Computed values

## ordered Ba0.25Ca1.75MgO3 (P3m1, #156)
PBE0 results
magnetic moment: 0.00 μB/atom

## Ba12Sr4PbTi15O48 (R3m)
r²SCANh results
magnetic moment: 0.00 μB/atom

## PtGeAs (P2/m)
r²SCAN results
magnetic moment: 0.00 μB/atom

## Ca2MgIn8 (P4/mmm)
r²SCAN results
magnetic moment: 0.00 μB/atom

## V5Mo4Al (P4/mmm, #123)
r²SCAN results
magnetic moment: 0.00 μB/atom

## Sc2HfN3 (P-3m1)
r²SCAN results
magnetic moment: 0.00 μB/atom

## Pu2Ga (P63/mmc, #194)
r²SCAN results
magnetic moment: 0.00 μB/atom

## Fe3Pd8 (C2/m)
r²SCAN results
magnetic moment: 1.11 μB/atom